formula	symmetry	case	functional	remark	result
NbWSe2Te2	P3m1	Cl substituting for Te (site 1 of 4), 1 in 12	PBE+D3(BJ)	doubtful: the average over energy may be far from the value at the Fermi level itself, and can even change the other way	DOS within ~0.4 eV of E_F 0.486 states/eV per atom
Ga2BSbAs2	P3m1	(11-20) surface, 5.8 Å film	r2SCAN	-	calculated E_g (direct) 0.428 eV
tetragonal TiVO4	I-4m2, no. 119	(100) surface, 7.5 Å thick film	PBEsol	-	net spin moment 0.12 μB per atom
Sn2Si3C2Ge3	Cm	-	r2SCAN	doubtful: it includes the strain energy of another functional's geometry	enthalpy of formation 0.34 eV per atom